Computed values

crystal, symmetry, method, remark, magnetic moment per atom [μ_B/atom]
DyCu4Hg, "F-43m, #216", DFT (r2SCAN), 4f moments left out, 0.00
ThReB4, "Cmmm, #65", r2SCAN+rVV10, -, 0.00